DFT results

| Compound | Space group | Functional | Lowest zone-center optical phonon frequency (negative if imaginary) [cm-1] |
|---|---|---|---|
| Cd2Hg5S7 | R3m | PET-MAD-S 1.6 (machine-learned potential) | 14.07 |